First-principles data

formula, symmetry, system, theory, remark, result
CoSBr, Pmmn, -, DFT-PBE, -, density of states within about 0.2 eV of the Fermi level 0.302 states/eV per atom; largest spin moment on one atom 0.015 μB
Pb₂Mg₂Ba, P4/nmm, "(001) biaxial strain, ε = -0.75%", AM05, -, density of states within about 0.2 eV of the Fermi level 0.223 states/eV per atom
BaNi2GeAs, C2/m, -1% uniaxial strain along [010], DFT-PBE, -, density of states within about 0.2 eV of the Fermi level 0.652 states/eV per atom
PtCoSi, F-43m, -, DFT-PBE, -, density of states within about 0.2 eV of the Fermi level 0.520 states/eV per atom; mean Fermi velocity 5.573 10⁵ m/s; shear modulus (Hill average) 72.95 GPa; Young's modulus (Hill average) 195.2 GPa; elastic constant C11 344.8 GPa; elastic constant C12 128.6 GPa
Ti, Fm-3m, "+1.6% uniaxial strain along [110], other dimensions held", DFT-PBE, -, "density of states within about 0.2 eV of the Fermi level 1.761 states/eV per atom; mean Fermi velocity 3.303 10⁵ m/s; energy relative to the unstrained cell 1.537 meV/atom; uniaxial stress, positive in tension 2.691 GPa"
TaW, Cmmm, -, DFT-PBEsol, -, density of states within about 0.2 eV of the Fermi level 0.758 states/eV per atom; mean Fermi velocity 6.349 10⁵ m/s
Ge₂Ga₂Te₅, P3̄m1, at the lattice parameters of Ge₂Sc₂Te₅, DFT (LDA), doubtful, density of states within about 0.2 eV of the Fermi level 0.371 states/eV per atom
MoZrN₂, P3̄m1, "(112̄0) biaxial strain, ε = +1.5%", DFT-PBE, -, "density of states within about 0.2 eV of the Fermi level 0.317 states/eV per atom; energy relative to the unstrained cell 9.177 meV/atom; mean in-plane stress, positive in tension 8.793 GPa"